Q: What does GGA-PBEsol give for In$_5$BN$_4$P$_2$ in P3m1 (+2% biaxial strain in the (0001) plane)?
A: The energy relative to the unstrained cell is 8.445 meV/atom and the mean in-plane stress, positive in tension is 4.063 GPa.

Task: estimate the PET-OMat-S (machine-learned potential) result for TaSiC$_2$ in P3m1.
Answer: volume 12.4 Å³ per atom